Simulation summary

- (010) CsLuCdTe3 surface (Cmcm), outermost layer a half-occupied layer of Cs, subsurface 2 Te, from the bulk band edges: r2SCAN+rVV10 ionization potential (IP) 2.7 eV
- Sr2YRuO6 (strontium yttrium ruthenate) (P2_1/c), (10-1)-oriented surface, outermost layer O, subsurface O and O, from the bulk band edges: HSE ionization potential (IP) 6.3 eV
- (10-12) SrAs2O6 surface (P6_3/mcm), outermost layer 2 O, subsurface As, from the bulk band edges: r²SCAN ionization potential (IP) 7.9 eV
- (10-11) SrMgCoF6 surface (P-31c), outermost layer F, subsurface F and Mg, from the bulk band edges: r2SCAN+U ionization potential (IP) 6.5 eV
- (110) YGaF6 surface (Fm-3m), outermost layer 2 F, subsurface YGaF2, from the bulk band edges: HSE ionization potential (IP) 11.8 eV
- Ag2InBS4 (I-4), (101) surface, ending in Ag over S, from the bulk band edges: HSE ionization potential (IP) 6.1 eV
- (102) AgCuIn2S4 surface (I-42m), outermost layer S, subsurface AgCuIn2S2, from the bulk band edges: HSE ionization potential (IP) 6.0 eV
- (100) Cs2RbBiF6 surface (Fm-3m), outermost layer a half-occupied layer of Cs, subsurface F, from the bulk band edges: HSE ionization potential (IP) 5.7 eV